DFT results

Task: estimate the r²SCAN+rVV10 result for dicalcium manganate in Pbam.
Answer: effective mass of electrons 1.23 m0

Q: What does vdW-DF-C09 give for Ba3SrTaNbO9 in P3m1 (remark: doubtful: the result may have an error that comes from the set-up or the analysis)?
A: The effective mass of electrons is 0.74 m0.

Task: estimate the LMBJ result for Be3HgTe4 in P-43m.
Answer: effective mass of electrons 0.18 m0

Q: What does DFT (PBEsol) give for PoGa2Se4 in I4/m?
A: The effective mass of electrons is 0.21 m0.